Calculated properties

- alpha-quartz silica [P3_221, no. 154], hydrogen in an interstitial position, charge +1, C1 symmetry, local vibrational mode: the highest of 2, mainly a stretch of O-H: PBEsol at r2SCAN's lattice (remark: may depend on the cell's size and k-points; rough, as the stretch pulls hard on its neighbours) harmonic wavenumber 2661 cm-1
- β-phase Si3N4 (0001) surface with areal densities of 6.0 NH2/nm² and 6.0 NH/nm², band of the bend of NH bonded to Mo and N (the lower in wavenumber of 2 such; one mode per cell) at the reacting site after the step N-MoF5* + N2H4 → N-MoF4(NHNH2)* + HF (earlier: MoF6 binds at N-H and loses F as HF; one surface proton had also moved), 1.5 nm² supercell: r2SCAN+rVV10 (remark: such values missed their lab check in r2SCAN+rVV10; the product may have lower forms; less sure, as it couples to atoms that were held) harmonic wavenumber 688 cm-1
- H/Si(001)-(2×1) (fully covered apart from the reacting sites), band of the antisymmetric Ge-H stretch of GeH3 bonded to Ge (4 modes per cell) at the reacting site after the step Ge2H6(g) → GeH3* + GeH3* (at the two atoms of one dimer (bare Ge and bare Ge)), 2.4 nm² supercell: rev-vdW-DF2 (remark: the product may have lower forms) harmonic wavenumber (intensity-weighted mean) 2065 cm-1
- aminated monoclinic HfO2(001), with 3.8 bridging NH2 and 3.8 bridging OH per nm², band of the scissor of NH2 bonded to two Hf (4 modes per cell), 1.1 nm² supercell: DFT (PBEsol) (remark: such values missed their lab check in r2SCAN+rVV10) harmonic wavenumber (intensity-weighted mean) 1489 cm-1
- 4H-silicon carbide, carbon interstitial, 4H polytype, charge 0, Cs symmetry, local vibrational mode: the 2nd highest of 4, an asymmetric Si-C-Si stretch: RPBE at r2SCAN's lattice (remark: the ground state's spin is unsure) harmonic wavenumber 1016 cm-1